First-principles data

| compound | theory | remark | adsorption energy from the free atom (negative if bound) [eV] |
|---|---|---|---|
| lone Pt ad-atom on Mo(211) | RPBE | the same calculation in r2SCAN+rVV10 missed its lab check on metal adatoms | -5.903 |
| isolated Co adatom on one Rh layer pseudomorphic with Cu(111) | GGA-PBEsol | the same calculation in r2SCAN+rVV10 missed its lab check on metal adatoms; the added element's arrangement is assumed | -4.216 |